Calculated properties

Within DFT-r2SCAN, Pb-substituted SiGe (F-43m, Ge-site dopant fraction 6.25%, dopant concentration 1.5×10²¹ cm⁻³) (ordered alloy, neutral dopants in a periodic supercell, undoped r2SCAN lattice parameters, without SOC) (remark: not checked against measurements) is found to have a zone-folding-corrected conduction-band group velocity relative to the undoped band's, at the Fermi level that one electron per dopant would give of 1.01, an unfolded CB spectral weight at EF assuming 1 e⁻ per dopant of 95 %, a Pb contribution to the conduction band at the energy reached by filling it with one electron per dopant of 4.2 % and a site-projected conduction-band weight (replaced atom, before doping, at the level reached with one electron per dopant) of 3.2 %. In-doped Si3Ge (P-4m2, 0.694% of Si sites substituted, 2.5×10²⁰ cm⁻³) (ordered alloy, periodic array of neutral dopants, site beside 2 Si and 2 Ge, at the undoped r2SCAN lattice, site symmetry mm2, no spin-orbit coupling) was studied in TASK on r²SCAN geometries (remark: not checked against measurements; another form is close in energy, and other methods may prefer it), where its ratio of doped to pristine band group velocity at the Fermi level, with supercell folding corrected for equals 0.95, its Bloch spectral weight of the unfolded band at the Fermi level EF equals 84 %, its In character of the band at the Fermi surface equals 4.0 % and its site-projected band weight at the Fermi surface (replaced atom, before doping) equals 0.5 %. SnO2 (P42/mnm) with W on 6.25% of the Sn sites (1.7×10²¹ cm⁻³) (periodic array of neutral dopants, at the undoped r2SCAN lattice, no spin-orbit coupling) was studied in HSE06 on r²SCAN geometries (remark: not checked against measurements; dopant states pin the Fermi level, so the carrier count is an estimate), where its zone-folding-corrected conduction-band group velocity relative to the undoped band's, at the Fermi level that one electron per dopant would give equals 0.97, its unfolded CB spectral weight at EF assuming 1 e⁻ per dopant equals 94 %, its W contribution to the conduction band at the energy reached by filling it with one electron per dopant equals 1.0 % and its site-projected conduction-band weight (replaced atom, before doping, at the level reached with one electron per dopant) equals 3.3 %. the P63mc phase of ZnO incorporating 2.6×10²¹ In atoms per cm³ in place of 6.25% of its Zn atoms (periodic charge-neutral doping, pristine r2SCAN lattice constants, SOC not included) was studied in DFT-r2SCAN (remark: not checked against measurements), where its ratio of doped to pristine band group velocity at the Fermi level, with supercell folding corrected for equals 0.96, its Bloch spectral weight of the unfolded band at the Fermi level EF equals 88 %, its In character of the band at the Fermi surface equals 15 % and its site-projected band weight at the Fermi surface (replaced atom, before doping) equals 2.6 %. Bi-substituted InP (F-43m, P-site dopant fraction 6.25%, dopant concentration 1.2×10²¹ cm⁻³) (periodically arranged neutral impurities, cell dimensions from r2SCAN+rVV10 for the undoped crystal, no spin-orbit interaction) was studied in LAK on r²SCAN geometries (remark: not checked against measurements), where its zone-folding-corrected conduction-band group velocity relative to the undoped band's, at the Fermi level that one electron per dopant would give equals 1.03, its unfolded CB spectral weight at EF assuming 1 e⁻ per dopant equals 84 %, its Bi contribution to the conduction band at the energy reached by filling it with one electron per dopant equals 1.2 % and its site-projected conduction-band weight (replaced atom, before doping, at the level reached with one electron per dopant) equals 2.6 %. Within HSE06 on r²SCAN geometries, heavily tellurium-doped 3C-SiC (F-43m, doping concentration 3.0×10²¹ cm⁻³, 6.25% C-site substitution) (periodic charge-neutral doping, pristine r2SCAN lattice constants, SOC not included) (remark: not checked against measurements; the mass is rough, as the band is strongly mixed) is found to have a ratio of doped to pristine band group velocity at the Fermi level, with supercell folding corrected for of 1.06. GaAs:Ge (F-43m, N_Ge = 8.1×10²⁰ cm⁻³, 3.7% of As sites) (periodic charge-neutral doping, pristine r2SCAN lattice constants, SOC not included) was studied in TASK on r²SCAN geometries (remark: not checked against measurements), where its ratio of doped to pristine band group velocity at the Fermi level, with supercell folding corrected for equals 1, its Bloch spectral weight of the unfolded band at the Fermi level EF equals 86 %, its Ge character of the band at the Fermi surface equals 9.6 % and its site-projected band weight at the Fermi surface (replaced atom, before doping) equals 2.7 %. Ge-substituted 4H-SiC (P63mc, 2.78% of C atoms replaced, dopant density 1.3×10²¹ cm⁻³) (uncharged dopants in a regular array, each on a quasi-cubic site next to 4 silicon atoms, r2SCAN lattice as before doping, 3m symmetry at the dopant, SOC ignored) was studied in LAK on r²SCAN geometries (remark: not checked against measurements; another form is close in energy, and other methods may prefer it), where its zone-folding-corrected conduction-band group velocity relative to the undoped band's, at the Fermi level that one electron per dopant would give equals 0.99, its unfolded CB spectral weight at EF assuming 1 e⁻ per dopant equals 94 %, its Ge contribution to the conduction band at the energy reached by filling it with one electron per dopant equals 1.9 % and its site-projected conduction-band weight (replaced atom, before doping, at the level reached with one electron per dopant) equals 1.0 %. heavily tin-doped 4H-SiC (P6_3mc) with 0.781% carbon-site substitution (3.8×10²⁰ cm⁻³) (ordered array of neutral impurities on hexagonal (h) sites, 4 nearest-neighbor Si, pure host's r2SCAN lattice, local symmetry 3m, spin-orbit coupling neglected) was studied in TASK on r²SCAN geometries (remark: not checked against measurements; another form is close in energy, and other methods may prefer it), where its zone-folding-corrected conduction-band group velocity relative to the undoped band's, at the Fermi level that one electron per dopant would give equals 0.94, its unfolded CB spectral weight at EF assuming 1 e⁻ per dopant equals 76 %, its Sn contribution to the conduction band at the energy reached by filling it with one electron per dopant equals 2.7 % and its site-projected conduction-band weight (replaced atom, before doping, at the level reached with one electron per dopant) equals 0.2 %. the P63mc phase of ZnO incorporating 2.6×10²¹ Ge atoms per cm³ in place of 6.25% of its Zn atoms (periodic charge-neutral doping, pristine r2SCAN lattice constants, SOC not included) was studied in HSE06 on r²SCAN geometries (remark: not checked against measurements), where its zone-folding-corrected conduction-band group velocity relative to the undoped band's, at the Fermi level that one electron per dopant would give equals 0.85, its unfolded CB spectral weight at EF assuming 1 e⁻ per dopant equals 63 %, its Ge contribution to the conduction band at the energy reached by filling it with one electron per dopant equals 9.1 % and its site-projected conduction-band weight (replaced atom, before doping, at the level reached with one electron per dopant) equals 2.7 %. 2H-MoSe2 (P63/mmc) doped on the Se site to As/(As + Se) = 6.25% (2.0×10²¹ cm⁻³) (layered bulk, periodic dopants (q = 0), undoped r2SCAN+rVV10 cell, w/o SOC) was studied in r²SCAN on r²SCAN+rVV10 geometries (remark: not checked against measurements), where its ratio of doped to pristine band group velocity at the Fermi level, with supercell folding corrected for equals 0.91, its Bloch spectral weight of the unfolded band at the Fermi level EF equals 81 %, its As character of the band at the Fermi surface equals 3.6 % and its site-projected band weight at the Fermi surface (replaced atom, before doping) equals 1.6 %. heavily phosphorus-doped 3C-SiC (F-43m, doping concentration 3.0×10²¹ cm⁻³, 6.25% Si-site substitution) (periodic charge-neutral doping, pristine r2SCAN lattice constants, SOC not included) was studied in HSE06 on r²SCAN geometries (remark: not checked against measurements), where its ratio of doped to pristine band group velocity at the Fermi level, with supercell folding corrected for equals 1, its Bloch spectral weight of the unfolded band at the Fermi level EF equals 98 %, its P character of the band at the Fermi surface equals 8.7 % and its site-projected band weight at the Fermi surface (replaced atom, before doping) equals 4.7 %. Ge (Fd-3m) doped with 0.781 at.% substitutional As (3.4×10²⁰ cm⁻³) (periodic neutral impurities, r2SCAN lattice of the undoped host, spin-orbit coupling neglected, conduction band minimum taken at the L point) was studied in LAK on r²SCAN geometries (remark: not checked against measurements), where its ratio of doped to pristine band group velocity at the Fermi level, with supercell folding corrected for equals 1.01, its Bloch spectral weight of the unfolded band at the Fermi level EF equals 96 %, its As character of the band at the Fermi surface equals 5.6 % and its site-projected band weight at the Fermi surface (replaced atom, before doping) equals 0.8 %. C2/m β-Ga2O3 with 2.5% Ti substitution on the Ga sublattice (9.5×10²⁰ dopants/cm³) (r2SCAN cell dimensions of the dopant-free crystal, periodic neutral dopants on 6-coordinate sites with O ligands, spin-orbit effects excluded) was studied in DFT-r2SCAN (remark: not checked against measurements; dopant states pin the Fermi level, so the carrier count is an estimate), where its zone-folding-corrected conduction-band group velocity relative to the undoped band's, at the Fermi level that one electron per dopant would give equals 0.98, its unfolded CB spectral weight at EF assuming 1 e⁻ per dopant equals 97 %, its Ti contribution to the conduction band at the energy reached by filling it with one electron per dopant equals 1.4 % and its site-projected conduction-band weight (replaced atom, before doping, at the level reached with one electron per dopant) equals 1.3 %. Si3Ge (space group P-4m2) with substitutional P occupying 2.08% of the Si sublattice (7.5×10²⁰ atoms/cm³) (ordered alloy, periodic array of neutral dopants, site beside 4 Si, at the undoped r2SCAN lattice, site symmetry -42m, no spin-orbit coupling) was studied in TASK on r²SCAN geometries (remark: not checked against measurements; another form is close in energy, and other methods may prefer it), where its ratio of doped to pristine band group velocity at the Fermi level, with supercell folding corrected for equals 0.98, its Bloch spectral weight of the unfolded band at the Fermi level EF equals 96 %, its P character of the band at the Fermi surface equals 4.9 % and its site-projected band weight at the Fermi surface (replaced atom, before doping) equals 1.6 %. Within DFT-r2SCAN, Sn-substituted InAs (F-43m, In-site dopant fraction 6.25%, dopant concentration 1.1×10²¹ cm⁻³) (periodically arranged neutral impurities, cell dimensions from r2SCAN+rVV10 for the undoped crystal, no spin-orbit interaction) (remark: not checked against measurements) is found to have a ratio of doped to pristine band group velocity at the Fermi level, with supercell folding corrected for of 0.96, a Bloch spectral weight of the unfolded band at the Fermi level EF of 72 %, a Sn character of the band at the Fermi surface of 12 % and a site-projected band weight at the Fermi surface (replaced atom, before doping) of 3.4 %. Within DFT-r2SCAN, SnO2 (P42/mnm) with Hf on 2.08% of the Sn sites (5.7×10²⁰ cm⁻³) (periodic array of neutral dopants, at the undoped r2SCAN lattice, no spin-orbit coupling) (remark: not checked against measurements) is found to have a zone-folding-corrected conduction-band group velocity relative to the undoped band's, at the Fermi level that one electron per dopant would give of 0.99, an unfolded CB spectral weight at EF assuming 1 e⁻ per dopant of 98 %, a Hf contribution to the conduction band at the energy reached by filling it with one electron per dopant of 0.3 % and a site-projected conduction-band weight (replaced atom, before doping, at the level reached with one electron per dopant) of 1.1 %. Within LAK on r²SCAN geometries, 3C-SiC (F-43m) with In on 3.12% of the C sites (1.5×10²¹ cm⁻³) (periodic array of neutral dopants, at the undoped r2SCAN lattice, no spin-orbit coupling) (remark: not checked against measurements) is found to have a band velocity relative to the undoped band's (corrected for the array's band folding, valence band, at the level that one hole per dopant would reach) of 0.92, a Bloch character retained by the unfolded valence band at the energy to which one hole per dopant would empty it of 68 %, a share of the band on In (valence band, at the level that one hole per dopant would reach) of 0.9 % and a share of the band on the replaced atom before doping (valence band, at the level that one hole per dopant would reach) of 2.3 %. the P63mc phase of ZnO incorporating 2.6×10²¹ F atoms per cm³ in place of 6.25% of its O atoms (periodic charge-neutral doping, pristine r2SCAN lattice constants, SOC not included) was studied in HSE06 on r²SCAN geometries (remark: not checked against measurements), where its ratio of doped to pristine band group velocity at the Fermi level, with supercell folding corrected for equals 1.02, its Bloch spectral weight of the unfolded band at the Fermi level EF equals 96 %, its F character of the band at the Fermi surface equals 2.6 % and its site-projected band weight at the Fermi surface (replaced atom, before doping) equals 3.6 %. InGaZnO4:Al (R3m, 11.1% substitution on the Ga site, [Al] = 1.4×10²¹ cm⁻³) (Ga and Zn on separate crystal planes, periodically arranged neutral dopants, cell fixed to the undoped r2SCAN one, spin-orbit interaction omitted) was studied in TASK on r²SCAN geometries (remark: not checked against measurements), where its zone-folding-corrected conduction-band group velocity relative to the undoped band's, at the Fermi level that one electron per dopant would give equals 0.99, its unfolded CB spectral weight at EF assuming 1 e⁻ per dopant equals 99 %, its Al contribution to the conduction band at the energy reached by filling it with one electron per dopant equals 0.5 % and its site-projected conduction-band weight (replaced atom, before doping, at the level reached with one electron per dopant) equals 2.1 %. As-doped Si (Fd-3m, 3.12 at.% substitutional As, 1.5×10²¹ cm⁻³) (periodic charge-neutral doping, pristine r2SCAN lattice constants, SOC not included) was studied in DFT-r2SCAN (remark: not checked against measurements), where its ratio of doped to pristine band group velocity at the Fermi level, with supercell folding corrected for equals 0.99, its Bloch spectral weight of the unfolded band at the Fermi level EF equals 89 %, its As character of the band at the Fermi surface equals 6.8 % and its site-projected band weight at the Fermi surface (replaced atom, before doping) equals 3.1 %. β-Ga2O3 (C2/m) with S on 2.78% of the O sites (1.6×10²¹ cm⁻³) (periodic array of neutral dopants, site beside 3 Ga (1 of them tetrahedral), at the undoped r2SCAN lattice, no spin-orbit coupling) was studied in LAK on r²SCAN geometries (remark: not checked against measurements), where its zone-folding-corrected conduction-band group velocity relative to the undoped band's, at the Fermi level that one electron per dopant would give equals 1, its unfolded CB spectral weight at EF assuming 1 e⁻ per dopant equals 96 %, its S contribution to the conduction band at the energy reached by filling it with one electron per dopant equals 1.6 % and its site-projected conduction-band weight (replaced atom, before doping, at the level reached with one electron per dopant) equals 1.4 %. Si-doped GaN (P63mc, 2.08% of Ga sites substituted, 9.2×10²⁰ cm⁻³) (periodic charge-neutral doping, pristine r2SCAN lattice constants, SOC not included) was studied in LAK on r²SCAN geometries (remark: not checked against measurements), where its ratio of doped to pristine band group velocity at the Fermi level, with supercell folding corrected for equals 0.99, its Bloch spectral weight of the unfolded band at the Fermi level EF equals 99 %, its Si character of the band at the Fermi surface equals 0.5 % and its site-projected band weight at the Fermi surface (replaced atom, before doping) equals 0.8 %. Within r²SCAN on r²SCAN+rVV10 geometries, 2H-WSe2 (P63/mmc) doped on the W site to Ta/(Ta + W) = 12.5% (2.0×10²¹ cm⁻³) (layered bulk, periodic dopants (q = 0), undoped r2SCAN+rVV10 cell, w/o SOC) (remark: not checked against measurements) is found to have a ratio of doped to pristine band group velocity at the Fermi level, with supercell folding corrected for of 0.98, a Bloch spectral weight of the unfolded band at the Fermi level EF of 87 %, a Ta character of the band at the Fermi surface of 12 % and a site-projected band weight at the Fermi surface (replaced atom, before doping) of 9.4 %.